First-principles data

We ran GGA-PBEsol on a single Ni adatom at a B step (with a triangular microfacet) of Os(0001) (remark: the same calculation in r2SCAN+rVV10 missed its lab check on metal adatoms) and found that its adsorption energy at the base of the step, with respect to an isolated atom (negative means binding) is -5.525 eV. When an isolated Fe adatom at a close-packed step edge of Au(100) is calculated with r²SCAN+rVV10 (remark: this method missed its lab check on metal adatoms), the adsorption energy at the base of the step, with respect to an isolated atom (negative means binding) is -3.893 eV.